Simulation summary

* fluorite-type cobalt disilicide, copper on the cobalt site (Cu_Co), on 1 of 8 sublattice sites: DFT (PBE) substitution energy 1.4 eV
* δ-NbNi3, molybdenum on the niobium site (Mo_Nb), on 1 of 8 sublattice sites: DFT (PBEsol) substitution energy 0.8 eV
* ZnCo2S4 (space group I41/amd), Al substituting for Zn, 1 in 4: DFT (PBEsol) substitution energy -0.4 eV
* Ir7Pt (space group Cmmm), palladium on the platinum site (Pd_Pt), on 1 of 4 sublattice sites: r2SCAN meta-GGA substitution energy 0.2 eV
* TiSnSe4 (space group P3m1), vanadium on the titanium site, on 1 of 4 sublattice sites: PBE+D3(BJ) substitution energy 1.7 eV
* MgSnBi2 (space group R3m), Ga substituting for Sn, 1 in 7: DFT (PBE) substitution energy 0.2 eV
* Ti6CN5 (space group P-1), B substituting for N (site 1 of 3), 1 in 10: DFT-LDA (remark: doubtful: it includes the strain energy of another functional's geometry) substitution energy 3.8 eV
* Sr2In2GaPb (space group P3m1), gold on the gallium site (Au_Ga), on 1 of 4 sublattice sites: DFT (PBE) substitution energy -1.0 eV
* A-type lutetia (space group P-3m1), scandium on the lutetium site (Sc_Lu), -1.5% biaxial strain in the (0001) plane, 1/12 doping: DFT (PBEsol) substitution energy 0.0 eV
* GaSc3N4 (space group Pmm2), Cd substituting for Ga, 1 in 4: SevenNet-0 (machine-learned potential) substitution energy 1.6 eV
* Ba2SnTiO6 (space group Fm-3m), antimony on the titanium site (Sb_Ti), on 1 of 4 sublattice sites: DFT (PBEsol) substitution energy 6.2 eV
* stannite-type CZTSe, lead on the copper site (Pb_Cu), on 1 of 8 sublattice sites: MACE-MPA-0 (machine-learned potential) substitution energy 0.7 eV
* Cd2ZnTe3 (space group P3m1), lithium on the zinc site (Li_Zn), on 1 of 4 sublattice sites: MACE-MPA-0 (machine-learned potential) substitution energy -0.8 eV
* Ni4GeSi3 (space group R3), Pb substituting for Ge, 1 in 4: r2SCAN meta-GGA substitution energy 2.1 eV
* InGaAsSb (space group P3m1), Sn substituting for Sb, 1 in 9: DFT (PBE) substitution energy 0.7 eV
* SnSi2 (space group P-3m1), boron on the silicon site (B_Si) (next to 1 Si and 3 Sn), on 1 of 16 sublattice sites: DFT-LDA (remark: doubtful) substitution energy 0.7 eV
* Zr3GeO8 (space group I-42m), tantalum on the zirconium site (Ta_Zr) (4-fold site), on 1 of 6 sublattice sites: r2SCAN meta-GGA (remark: doubtful: it includes the strain energy of another functional's geometry) substitution energy 3.4 eV
* BaCu2As2 (space group I4/mmm), cobalt on the copper site (Co_Cu), on 1 of 10 sublattice sites: DFT-LDA (remark: doubtful: it includes the strain energy of another functional's geometry) substitution energy -0.2 eV
* ordered W0.75Mo0.25O3 (space group P4), niobium on the tungsten site (Nb_W) (site 1 of 3), on 1 of 6 sublattice sites: DFT (PBE) (remark: doubtful) substitution energy 0.2 eV
* ilmenite-type zinc metagermanate, indium on the germanium site (In_Ge), on 1 of 8 sublattice sites: MACE-MPA-0 (machine-learned potential) substitution energy 1.8 eV
* SnGe2SiO8 (space group C2/m), aluminum on the tin site (Al_Sn), on 1 of 4 sublattice sites: PET-MAD-S 1.6 (machine-learned potential) substitution energy -2.8 eV
* ZnGeCS (space group I212121), Se substituting for S, 1 in 8: SevenNet-l3i5 (machine-learned potential) substitution energy 0.5 eV
* ordered Cd0.75Zn0.25Te (space group P-43m), selenium on the tellurium site (Se_Te), on 1 of 16 sublattice sites: DFT-LDA (remark: doubtful: it includes the strain energy of another functional's geometry) substitution energy -0.3 eV
* tungsten tetraboride (space group Immm), carbon on the boron site (C_B), +1.5% biaxial strain in the (001) plane, 1/32 doping: r²SCAN+SOC (remark: doubtful: it includes the strain energy of another functional's geometry) substitution energy 2.2 eV
* Pb4S3Se (space group Pmmm), Sb substituting for Se, 1 in 4: r2SCAN meta-GGA (remark: doubtful) substitution energy 2.1 eV
* ordered Mo0.5W0.5S2 (space group P-6m2), niobium on the tungsten site (Nb_W), +1.6% biaxial strain in the (0001) plane, 1/4 doping: rev-vdW-DF2 substitution energy -0.9 eV
* 4H-silicon carbide (space group P63mc), nitrogen on the carbon site (N_C) (site 1 of 2), -1.6% biaxial strain in the (0001) plane, 1/16 doping: PET-OMat-S (machine-learned potential) substitution energy -1.2 eV
* Ge2N2O (space group Cm), fluorine on the oxygen site (F_O), on 1 of 6 sublattice sites: DFT (PBEsol) substitution energy 1.4 eV
* Al6P2AsSb3 (space group Pmm2), cadmium on the aluminum site (Cd_Al) (site 5 of 6), on 1 of 24 sublattice sites: MACE-MPA-0 (machine-learned potential) substitution energy 0.5 eV
* Sb2S3 (space group C2/m), Bi substituting for S (3-fold site), 1 in 18: r²SCAN+D3(BJ) substitution energy 1.6 eV
* LiCrPBr (space group P3m1), Te substituting for Br, 1 in 9: DFT (PBE) (remark: doubtful: it includes the strain energy of another functional's geometry) substitution energy 1.4 eV
* rhombohedral BaTiO3 (space group R3m), Fe substituting for Ti, under -3% of biaxial strain in the (0001) plane, 1 in 7: DFT (PBEsol) substitution energy 6.3 eV